Calculated properties

r²SCAN gives Sn3Au5Ba2 in Ibam, no. 72 an average net Bader charge per Ba atom of 1.36 e, an average net Bader charge per Au atom of -0.78 e and an average net Bader charge per Sn atom of 0.39 e. r²SCAN gives AuCoY2C in P4/mmm, no. 123 an average net Bader charge per Y atom of 1.77 e, an average net Bader charge per Co atom of -0.13 e, an average net Bader charge per Au atom of -1.69 e and an average net Bader charge per C atom of -1.71 e. r²SCAN gives CrV3 in R-3m, no. 166 an average net Bader charge per V atom of 0.19 e and an average net Bader charge per Cr atom of -0.58 e. r²SCAN gives MgCu2K2Se4 in C2/m, no. 12 an average net Bader charge per K atom of 0.80 e, an average net Bader charge per Cu atom of 0.46 e, an average net Bader charge per Mg atom of 1.68 e and an average net Bader charge per Se atom of -1.05 e. r²SCAN predicts that Mg2ZnAl2 in P4/mbm has an average net Bader charge per Mg atom of 1.49 e, an average net Bader charge per Zn atom of -1.55 e and an average net Bader charge per Al atom of -0.72 e. r²SCAN predicts that Na8VAs4 in Fd-3m has an average net Bader charge per Na atom of 0.80 e, an average net Bader charge per V atom of 1.09 e and an average net Bader charge per As atom of -1.87 e. r²SCAN predicts that Zn2Si2AsP3 in C2, no. 5 has an average net Bader charge per Zn atom of 0.65 e, an average net Bader charge per Si atom of 1.96 e, an average net Bader charge per As atom of -1.06 e and an average net Bader charge per P atom of -1.39 e. r2SCAN+U+rVV10 gives Mn5CuCl12 in C2/m, no. 12 an average net Bader charge per Cu atom of 1.03 e, an average net Bader charge per Mn atom of 1.45 e and an average net Bader charge per Cl atom of -0.69 e. r²SCAN predicts that Zn3Rh4Ta2 in C2/m, no. 12 has an average net Bader charge per Ta atom of 1.44 e, an average net Bader charge per Rh atom of -0.85 e and an average net Bader charge per Zn atom of 0.18 e. r2SCAN+rVV10 predicts that C10H16Cl2N4O8 in P-1, no. 2 has an average net Bader charge per C atom of 0.45 e, an average net Bader charge per H atom of 0.17 e, an average net Bader charge per O atom of -1.05 e, an average net Bader charge per N atom of -1.34 e and an average net Bader charge per Cl atom of 3.30 e. r²SCAN gives Ba2SbO5 in Pnma an average net Bader charge per Ba atom of 1.61 e, an average net Bader charge per Sb atom of 3.02 e and an average net Bader charge per O atom of -1.25 e. r²SCAN gives PdNi15Ge4 in P4/mmm, no. 123 an average net Bader charge per Ni atom of -0.03 e, an average net Bader charge per Pd atom of -0.37 e and an average net Bader charge per Ge atom of 0.21 e.